We ran RPBE//r2SCAN+rVV10 on the reaction AlCH3(g) → AlCH3* (adsorption of a growth species) on InN(0001)-(2×2):H with N adatoms (surface cell area 1.30 nm²) (remark: not checked against measurements; a bond of the slab itself opens) and found that its adsorption energy (negative if bound) is -2.76 eV.

We ran RPBE//r2SCAN+rVV10 on the reaction P2(g) → P2* (adsorption of a growth species) on clean InAs (111)B substrate with the (2×2) surface structure (surface cell area 1.92 nm²) (remark: not checked against measurements; a bond of the slab itself opens) and found that its adsorption energy (negative if bound) is 0.01 eV.